{"compound": "the reaction SiBr3Cl* → SiBr3* + Cl* on Si/Ti-terminated C54-TiSi2(131) (axes a < b < c)", "method": "RPBE//rev-vdW-DF2", "remark": "it probably has a faster way to split; only an estimate, as no saddle converged; a reactant or product has no intact minimum", "transition-state energy relative to the gas-phase reactant [eV]": -0.04}
{"compound": "reaction Ir(EtCp)(cod)* → Ir(cyclo[CCH2CH2CHCHCH2CH2CH])(EtCp)* + H* on Ir(111) precovered with 1.2 (EtCp) per nm²", "system": "1.61 nm² cell, cod: 1,5-cyclooctadiene", "method": "rev-vdW-DF2", "remark": "this method missed its lab check on clean surfaces' barriers; any barrier to entering the layer is left out", "transition-state energy relative to the gas-phase reactant [eV]": -0.65}
{"compound": "elementary step MoO2Cl2* → MoOCl2* + O* on O-covered Mo(321) with 10.8 preadsorbed O atoms per nm²", "system": "1.11 nm² of surface per periodic cell", "method": "optB88-vdW//rev-vdW-DF2", "remark": "the same calculation in rev-vdW-DF2 missed its lab check on clean surfaces' barriers; the barrier may be far too high, as the path may not begin at the reactant's lowest pose; the saddle has no imaginary mode on a rigid slab; the layer rearranges into a higher form than its reference, and a lower one may exist; an earlier saddle may be higher", "transition-state energy relative to the gas-phase reactant [eV]": -1.89, "ΔE_a,app (covered − clean), with gas-phase reference states [eV]": 3.91}
{"compound": "reaction Ru(tmm)(CO)3* → Ru(CH2C(CH)CH2)(CO)3* + H* on Ru(0001) precovered with 10.1 H per nm²", "system": "1.59 nm² cell, tmm: trimethylenemethane", "method": "rev-vdW-DF2", "remark": "this method missed its lab check on clean surfaces' barriers; the search may have missed a lower arrangement of the layer", "transition-state energy relative to the gas-phase reactant [eV]": -2.50, "ΔE_a,app (covered − clean), with gas-phase reference states [eV]": 0.53}
{"compound": "the reaction SiH(CH3)3* → SiH(CH3)2* + CH3* on W(110)", "method": "RPBE//rev-vdW-DF2", "remark": "the path may rise further; it probably has a faster way to split; only an estimate, as no saddle converged; a reactant or product has no intact minimum", "transition-state energy relative to the gas-phase reactant [eV]": -0.12}
{"compound": "reaction HI* → H* + I* on Al-terminated θ-CuAl2(001) precovered with 10.9 F per nm²", "system": "1.46 nm² of surface per periodic cell", "method": "optB88-vdW//rev-vdW-DF2", "remark": "the same calculation in rev-vdW-DF2 missed its lab check on clean surfaces' barriers; the layer has a lower arrangement that the search missed; the surface itself rearranges; counts from the reactant's rearranged layer; the top may be too high, as its layer is in a higher form than the reactant's; the search may have missed a lower arrangement of the layer; may include a further rebuilding of the surface; any barrier to entering the layer is left out; only an estimate, as no saddle converged; the top lies below the separated reactants or products", "transition-state energy relative to the gas-phase reactant [eV]": -0.06}
{"compound": "reaction Si3H8* → SiH3SiH2SiH2* + H* on Si-terminated ZrSi2(021) (axes c < a < b)", "method": "rev-vdW-DF2", "remark": "this method missed its lab check", "transition-state energy relative to the gas-phase reactant [eV]": -0.64}
{"compound": "reaction Rh(EtCp)(chd)* → Rh(cyclo[C(CHCH3)CHCHCHCH])(chd)* + H* on Rh(111) precovered with 10.2 H per nm²", "system": "1.57 nm² cell, chd: 1,3-cyclohexadiene", "method": "optB88-vdW//rev-vdW-DF2", "remark": "the same calculation in rev-vdW-DF2 missed its lab check on clean surfaces' barriers; any barrier to entering the layer is left out", "transition-state energy relative to the gas-phase reactant [eV]": -0.87}
{"compound": "SiCl3CH3* dissociation to SiCl2CH3* + Cl* on the CoSi(100) surface exposing both Co and Si", "method": "r2SCAN+rVV10//rev-vdW-DF2", "remark": "the same calculation in rev-vdW-DF2 missed its lab check; DFT didn't follow the whole path; the slab's lower magnetic state isn't used", "transition-state energy relative to the gas-phase reactant [eV]": -0.46}
{"compound": "the reaction AlFI2* → AlFI* + I* on Al/Rh-terminated RhAl(110)", "method": "rev-vdW-DF2", "remark": "this method missed its lab check", "transition-state energy relative to the gas-phase reactant [eV]": -2.95}
{"compound": "RhH(PF3)4* dissociation to Rh(PF3)4* + H* on Si-terminated RhSi(011), a MnP-type structure indexed with b < a < c", "method": "RPBE//rev-vdW-DF2", "transition-state energy relative to the gas-phase reactant [eV]": 1.15}
{"compound": "the reaction MoOCl4* → MoCl4* + O* on Si-terminated tetragonal MoSi2(112) precovered with 19.4 Mo per nm²", "system": "1.24 nm² cell", "method": "optB88-vdW//rev-vdW-DF2", "remark": "the same calculation in rev-vdW-DF2 missed its lab check on clean surfaces' barriers; the barrier may be far too high, as the path may not begin at the reactant's lowest pose; the surface itself rearranges; the layer rearranges into a lower form than its reference; only an estimate, as no saddle converged", "transition-state energy relative to the gas-phase reactant [eV]": -7.34}